First-principles data

We ran ωB97M-V/SMD//B3LYP-D4 with no outer waters on aqueous [Ni(C3H3O4)(H2O)4]⁺ (octahedral, triplet, ligand bound by 2 carboxyl O, protonated at carboxyl O; ligand, in any protonation state: malonate) and found that its IAO-derived charge on the nickel atom is 1.40 e, its intrinsic atomic orbital charge on the malonate ligand is -0.77 e, its average H2O ligand charge (IAO) is 0.09 e, its maximum hydrogen IAO charge is 0.439 e and its spin population at the Ni center is 1.78.

We ran ωB97M-V/SMD//B3LYP-D4 with no outer waters on the aqueous species NiCl₂(OH)(H₂O)₃⁻ (octahedral, triplet) and found that its IAO-derived charge on the nickel atom is 1.30 e, its IAO atomic charge averaged over the Cl ligands is -0.81 e, its average H2O ligand charge (IAO) is 0.02 e, its hydroxide ligand IAO charge is -0.75 e, its maximum hydrogen IAO charge is 0.425 e and its spin population at the Ni center is 1.75.

When [NiCl₄(H₂O)₂]²⁻ in aqueous solution (octahedral, triplet) is calculated with ωB97M-V/SMD//B3LYP-D4 with no outer waters (remark: a species may have a lower form), the IAO-derived charge on the nickel atom is 1.26 e, the IAO atomic charge averaged over the Cl ligands is -0.82 e, the average H2O ligand charge (IAO) is 0.00 e, the maximum hydrogen IAO charge is 0.407 e and the spin population at the Ni center is 1.75.

When the monocation [Ni(C₅H₇O₂)(H₂O)₄]⁺ in water solution (octahedral, triplet, ligand bound by 2 carbonyl O; ligand, in any protonation state: acetylacetonate) is calculated with ωB97M-V/SMD//B3LYP-D4 with no outer waters, the IAO-derived charge on the nickel atom is 1.38 e, the intrinsic atomic orbital charge on the acetylacetonate ligand is -0.73 e, the average H2O ligand charge (IAO) is 0.09 e, the maximum hydrogen IAO charge is 0.433 e and the spin population at the Ni center is 1.76.

When the monocation [Ni(C₃H₄N₂)(OH)(H₂O)₄]⁺ in water solution (octahedral, triplet, ligand bound by 1 ring N, protonated at ring N; ligand, in any protonation state: imidazole) is calculated with ωB97M-V/SMD//B3LYP-D4 with no outer waters, the IAO-derived charge on the nickel atom is 1.37 e, the intrinsic atomic orbital charge on the imidazole ligand is 0.13 e, the hydroxide ligand IAO charge is -0.76 e, the average H2O ligand charge (IAO) is 0.06 e, the maximum hydrogen IAO charge is 0.430 e and the spin population at the Ni center is 1.77.

When the monocation [Ni(HO₂)(H₂O)₅]⁺ in water solution (octahedral, triplet, ligand bound by 1 O, protonated at O; ligand, in any protonation state: peroxide) is calculated with ωB97M-V/SMD//B3LYP-D4 with no outer waters, the IAO-derived charge on the nickel atom is 1.38 e, the HO₂ ligand group charge from intrinsic atomic orbital analysis is -0.76 e, the average H2O ligand charge (IAO) is 0.08 e, the maximum hydrogen IAO charge is 0.433 e and the spin population at the Ni center is 1.76.

When [Ni(NH₃)₆]²⁺(aq) (octahedral, triplet) is calculated with ωB97M-V/SMD//B3LYP-D4 with no outer waters, the IAO-derived charge on the nickel atom is 1.31 e, the average IAO charge per NH3 ligand is 0.12 e, the maximum hydrogen IAO charge is 0.324 e and the spin population at the Ni center is 1.71.